DFT results

| Formula | Case | Functional | Remark | Reaction energy for uptake of the ligand [eV] |
|---|---|---|---|---|
| NiCl2(10-14) with an extra NiCl2 formula unit | reaction Ni* + NH3(g) → Ni(NH3)* at the added Ni atom (originally bonded to 4 Cl), simulation cell with a 1.44 nm² cross-section parallel to the surface | ωB97M-V//r2SCAN+rVV10 | not checked against measurements | -1.76 |
| amorphous AlOF | reaction AlBr* + F* + HBr(g) → AlBr2* + HF(g) at a top Al atom (originally bonded to 4 F and 2 O), in a rebuilt form of the surface, 1.39 nm² cell | r2SCAN+rVV10 | not checked against measurements; a state may be metastable; one site of one small amorphous model | 0.54 |
| fluorinated monoclinic ZrO2(-111), with 18.0 F per nm² | reaction Zr(OCH3)2* + F* + Si(CH3)3(OCH3)(g) → Zr(OCH3)3* + SiF(CH3)3(g) at a top Zr atom (originally bonded to already come out onto the surface, 6.4 Å from its site, and has 6 F), in a rebuilt form of the surface, 1.33 nm² cell | HSE06-D3(BJ)//r2SCAN+rVV10 | not checked against measurements; includes a rearrangement of the surface; the surface has many rebuilt forms, and lower ones may exist; the surface is metastable, as it has a lower form | -0.32 |
| HfF4(100) surface | reaction Hf(OCH3)* + F* + Si(CH3)3(OCH3)(g) → Hf(OCH3)2* + SiF(CH3)3(g) at a top Hf atom (originally bonded to 6 F), simulation cell with a 1.52 nm² cross-section parallel to the surface | RPBE//r2SCAN+rVV10 | not checked against measurements; a state may be metastable | -0.08 |
| LiF(100) | reaction Li* + F* + Si(CH3)3(OCH3)(g) → Li(OCH3)* + SiF(CH3)3(g) at a top Li atom (originally bonded to 5 F), 1.18 nm² cell | RPBE//r2SCAN+rVV10 | not checked against measurements | 0.65 |
| amorphous HfO2 with 6.7 F/nm² | reaction Hf* + F* + Si(CH3)3(OCH3)(g) → Hf(OCH3)* + SiF(CH3)3(g) at a top Hf atom (originally bonded to 5 F and 1 O), simulation cell with a 1.19 nm² cross-section parallel to the surface | HSE06-D3(BJ)//r2SCAN+rVV10 | not checked against measurements; one patch of a glass that a learned potential made; the surface is metastable, as it has a lower form | -0.54 |
| YF3(010) surface | reaction Y* + F* + H(Me2amd)(g) → Y(Me2amd)* + HF(g) (Me2amd = N,N'-dimethylacetamidinate) at a top Y atom (originally bonded to 8 F), simulation cell with a 1.66 nm² cross-section parallel to the surface | r2SCAN+rVV10 | not checked against measurements | 0.67 |
| InF3(01-12) surface | reaction In(hfac)* + F* + Hhfac(g) → In(hfac)2* + HF(g) at a top In atom (originally bonded to 6 F), simulation cell with a 1.17 nm² cross-section parallel to the surface | RPBE//r2SCAN+rVV10 | not checked against measurements; a state may be metastable; crowded by its periodic images | 1.72 |
| Cr2O3(01-12) at zero adsorbate coverage | reaction Cr(hfac)* + Hhfac(g) → Cr(hfac)2* + H* (on O) at a top Cr atom (originally bonded to 5 O), simulation cell with a 1.32 nm² cross-section parallel to the surface | HSE06-D3(BJ)//r2SCAN+rVV10 | not checked against measurements; a state may be metastable; crowded by its periodic images | -1.89 |
| non-crystalline AlF3 | reaction Al(hfac)2* + F* + Hhfac(g) → Al(hfac)3* + HF(g) at a top Al atom (originally bonded to 5 F), simulation cell with a 1.39 nm² cross-section parallel to the surface | r2SCAN+rVV10 | not checked against measurements; a state may be metastable; crowded by its periodic images; one site of one small amorphous model | 0.60 |
| HfF4(100) with an extra HfF4 formula unit | reaction Hf* + F* + Sn(acac)2(g) → Hf(acac)* + SnF(acac)(g) at the added Hf atom (originally bonded to 6 F), simulation cell with a 1.52 nm² cross-section parallel to the surface | r2SCAN+rVV10 | not checked against measurements | -1.26 |
| clean β-Ga2O3(010) | reaction Ga(CF3COO)2* + CF3COOH(g) → Ga(CF3COO)3* + H* (on O) at a top Ga atom (originally bonded to 3 O), simulation cell with a 1.37 nm² cross-section parallel to the surface | r2SCAN+rVV10 | not checked against measurements; a state may be metastable; crowded by its periodic images; the surface is metastable, as it has a lower form | -2.10 |